hafnium zirconium oxide HfZrO4 [Pc, No. 7], pair made of a F-on-O substitution and a Sc-on-Hf substitution (F_O–Sc_Hf), polar orthorhombic phase, Hf and Zr in alternate (001) planes, charge +1, spin 1/2, on the O site with 2 Hf and 1 Zr at a mean 2.11 Å, about C1 symmetry, nucleus: F with 1 Sc at 2.15 Å, 1 Hf at 2.26 Å and 1 Zr at 2.27 Å, part of the defect, 2.95 Å from the atom with the most spin by DFT-HSE06 (remark: a lower, rearranged state exists; in a test radical the isotropic part was over 25% off the all-electron value) → isotropic part of the fluorine-19 hyperfine coupling -2.57 MHz, axial component b of the fluorine-19 hyperfine interaction (A∥ = a_iso + 2b) 1.93 MHz
an extra He atom in amorphous Ru50Ta50, in one cell, at the most stable site, with nearby atoms Ta 1.96, Ru 2.42, Ru 2.56 Å away by DFT-r2SCAN (remark: a learned potential made the glass) → lowest of the three normal-mode frequencies of helium in a rigid host 371 cm^-1, intermediate of the three vibrational eigenfrequencies of the He atom in a static host 461 cm^-1, He vibrational frequency (frozen host, highest of three modes) 556 cm^-1
amorphous InGaZnO4, interstitial H (charge 0; as H on metal; nearest metals Zn at 1.6 Å, In at 2.0 Å, Zn at 2.5 Å, Zn at 2.7 Å and Ga at 3.0 Å) by DFT-HSE06 (remark: not checked against measurements; a learned potential made the glass; the structure isn't a minimum in HSE06) → energy relative to the mean of the two neighbouring charge states, positive if this form is never stable, counting only the hydride at -1 2.21 eV
α-cristobalite SiO2(101) with 4.9 × 10¹⁴ NH2 cm⁻², etch step (*O)2Si(OH)2 + H2O(g) + H2O(g) → (*O)Si(OH)3 + *OH + H2O(g) (H2O breaking the Si-O back bond, with a second H2O as the proton's relay; once the site has reacted with 1 H2O), 1.63 nm² surface cell by RPBE//r2SCAN+rVV10 (remark: r2SCAN+rVV10 missed its lab check on barriers; a better way to the gas may need less; a higher saddle may lie on the way; a lower path may exist; the surface is metastable, as it has a lower form) → overall energy barrier (largest increase from any state to a subsequent one, including desorption) 1.34 eV
bare Ag(111), reaction ZnEt2 → ZnEt* + Et* (dissociative adsorption), 1.15 nm² cell by r2SCAN+rVV10 (remark: not checked against measurements) → E_ads of the unreacted molecule (negative = bound) -0.99 eV, reaction energy ΔE, separated reactants → product -0.68 eV
magnesium zinc selenide MgZn7Se8 [F-43m, No. 216], Sc-on-Mg substitution (Sc_Mg), ordered alloy by r2SCAN with HSE06 band edges + a polaron self-interaction correction (remark: less sure for a partly filled d or f shell; the host's gap may be too narrow; this method missed its lab check) → trap level Et − Ev (+/0) 2.42 eV, trap depth Ec − Et (+/0) 0.08 eV
N on O's site with added H near the interface of amorphous SiO2 on amorphous InGaZnO4, 1.3 Å into the amorphous InGaZnO4 from interface 1 by DFT-HSE06 (remark: one site in one model; the passivant doesn't stay bonded at the defect) → spin-only total magnetic moment of the supercell, charge state +5 1 μ_B, maximum Hirshfeld spin moment on a single atom (N), charge state +5 0.60 μ_B
perovskite (BaZrO3)_8 containing 1 substitutional Si at Zr positions, space group Cm (No. 8), no stress by r2SCAN+rVV10 (remark: not checked against measurements; its symmetry isn't settled) → largest deviation of O from its ideal lattice site 0.21 Å